Computed values

formula	symmetry	system	measured	method	surface energy [J/m²]
LaPt2Si2	P4/nmm	(101) surface, ending in half a plane of La over PtSi	-	r2SCAN meta-GGA	1.42
BiIn6	R-3	(11-20) surface plane, top layer half a plane of Bi, then In	-	r2SCAN meta-GGA	0.31
Ga2Ta3	P4/mbm	(100) surface plane, top layer half a plane of Ta, then Ga	-	r2SCAN meta-GGA	2.61
SnCu3	Cmcm	(130) surface plane, top layer half a plane of Sn, then 2 Cu, Cu, Cu and 2 Cu	-	r2SCAN meta-GGA	1.09
antimony oxychloride	P2_1/c	(010) surface plane, top layer Sb, then O	-	r2SCAN meta-GGA	0.17
PtNi5	C2/m	(110) surface plane, top layer half a plane of Ni, then Ni, Ni and Pt	-	r2SCAN meta-GGA	2.37
LuNaP2S6	P-1	(011) surface plane, top layer S, then Na	-	r2SCAN meta-GGA	0.14
SrVHTeO6	P21/c	(001) surface, ending in O over O and Sr	-	r2SCAN meta-GGA	0.39
Co3CeB2	P6/mmm	(10-11) surface plane, top layer half a plane of Co, then B	-	r2SCAN meta-GGA	2.12
AlAuV	P4/nmm	(100) surface plane, top layer AlAuV, then AlAuV	-	r2SCAN meta-GGA	1.76
PrCo2P2	I4/mmm	(101) surface, ending in P over Co	-	r2SCAN meta-GGA	1.45
NdRh2B2C	I4/mmm	(101) surface, ending in half a plane of Nd over Rh	-	r2SCAN meta-GGA	2.03
MnNaGe2O6	C2/c	(110) surface plane, top layer O, then MnO	-	r2SCAN+U	0.73
MoCrSr2O6	C2/m	(20-1) surface plane, top layer half a plane of Cr, then 2 O	-	r2SCAN+U	1.54
In2Ca6O	Fm-3m	(110) surface plane, top layer 2 Ca, then Ca2In2O	-	r2SCAN meta-GGA	0.86
TiSc4N5	I4/mmm	(101) surface plane, top layer half a plane of N, then Sc, N, Sc, N and Ti	-	r2SCAN meta-GGA	3.03
NaCl-type zinc selenide	-	(110) surface plane, top layer half a plane of ZnSe, then ZnSe	ZnSe (F-43m): surface energy 0.6 J/m² ((110) face, fracture energy, fracture experiments)	r2SCAN meta-GGA	0.33
AuTbGe	P6_3mc	(10-10) surface plane, top layer half a plane of Tb, then AuGe	-	r2SCAN meta-GGA	1.50
full-Heusler FeCo2Si	-	(111) surface plane, top layer half a plane of Fe, then Co	-	r2SCAN meta-GGA	2.86
dolomite-type SrSnB2O6	R-3	(01-12) surface plane, top layer half a plane of O, then B, O, half a plane of O and SrSn	-	r2SCAN meta-GGA	0.88
cubic potassium hexabromoplatinate(IV)	-	(331) surface plane, top layer 2 Br (out of KBr3), then KBr (out of KBr3) and Pt	-	r2SCAN+rVV10	0.20
Sn5Rh6B2	P-62m	(0001) surface plane, top layer half a plane of Sn2B, then 3 Rh	-	r2SCAN meta-GGA	1.84
Mg2V3O8	C2/m	(110) surface, ending in O over O and MgV	-	r2SCAN+U	0.95
ScGd3O	Pm-3m	(110) surface plane, top layer half a plane of Gd, then GdScO	-	r2SCAN meta-GGA	1.20